Computed values

We ran LDA on a sheet of Nb3Br8 (space group P-3m1) (2 layers) and found that its N(E) within ~0.2 eV of EF is 0.485 states/eV per atom.